Formula, Symmetry, Case, Functional, Remark, Result
Sn2Ti6O, P-3m1, "neutral tin self-interstitial, 27-atom supercell", GGA-PBEsol, -, density of electronic states g(E) within roughly 0.4 eV on either side of the Fermi level 0.860 states/eV per atom
KGdS2, R-3m, "(11-20) surface, 6.1 Å film", r²SCAN, -, VBM depth below vacuum 4.31 eV
(010) Ge3SiC surface, Cm, 5.5-Å-thick slab, r²SCAN, -, electron affinity 4.30 eV
(100) Co3Si surface, Cmcm, 9.3-Å-thick slab, BLYP, -, magnetization M 0.77 μB/atom
Sn3Ge2, Imma, -, GGA-PBEsol, -, computed band gap Eg 0.00 eV
RhHfAs, Pnma, "neutral boron interstitial defect, 24-atom cell, chemical potentials of the pure elements", mBEEF, doubtful: it includes the strain energy of another functional's geometry, ΔEf 2.51 eV
Ga3Bi, P63/mmc, "(0001) surface, 4.6 Å film", r2SCAN-L, doubtful: it includes the strain energy of another functional's geometry, E_surf 0.26 J/m2
Al2PAs, P1, "neutral hydrogen interstitial defect, 32-atom cell, chemical potentials of the pure elements", GGA-PBEsol, doubtful: it relaxed to a cell whose proportions differ from the given one's by over 8%, ΔEf 1.98 eV
Ni3Mo4, P6/mmm, -, GGA-PBEsol, -, density of electronic states g(E) within roughly 0.4 eV on either side of the Fermi level 1.133 states/eV per atom; polycrystalline shear modulus in the Voigt-Reuss-Hill approximation 103.5 GPa; modulus of elasticity (Hill average) 275.6 GPa; C11 407.9 GPa; C12 247.6 GPa; C13 146.2 GPa
(110) PdCo2Sc3 surface, P4/mmm, 4.4-Å-thick slab, r2SCAN+rVV10, -, E_surf 1.85 J/m2
(001) cubic GaV4Se8 surface, -, 10.0-Å-thick slab, GGA-PBEsol, -, magnetization M 0.37 μB/atom
(001) VMg4O5 surface, I4/m, 8.5-Å-thick slab, HSE, not the ground state, mean nearest-neighbour distance 2.087 Å; film thickness (nucleus to nucleus) 6.438 Å; shortest interatomic distance 2.074 Å
Co3V, Pm-3m, "silver incorporated on the cobalt sublattice, 1 out of 24", GGA-PBEsol, -, ΔE_sub 1.98 eV
SrRu2Ge2, I4/mmm, "(100) surface, 8.6 Å film", GGA-PBEsol, -, E_surf 1.76 J/m2
InGaSe2, Pmma, -, PET-MAD-S 1.6+D3(BJ) (machine-learned potential), -, bulk modulus K 30 GPa
Ta2Si, Pnma, "(100) surface, 13.4 Å film", r²SCAN, -, density of electronic states g(E) within roughly 0.2 eV on either side of the Fermi level 0.529 states/eV per atom